* Sc2Fe3CrSi4 (space group Pma2): GGA-PBE volume per atom 13.3 Å³ per atom
* MoSb2 (space group Pnnm): GGA-PBEsol volume per atom 22.8 Å³ per atom